Computed values

TASK gives rock-salt SnAs in Fm-3m (remark: not checked against measurements) an A_FS (sum of spin-up and spin-down) of 31.2 Å⁻², an average carrier speed at the Fermi level of 15.9 ×10⁵ m/s and a Fermi-level DOS per atom of 0.291 states/(eV atom). RPBE gives B2 AlSc (remark: not checked against measurements) an A_FS (sum of spin-up and spin-down) of 15.6 Å⁻², an average carrier speed at the Fermi level of 5.03 ×10⁵ m/s and a Fermi-level DOS per atom of 0.407 states/(eV atom).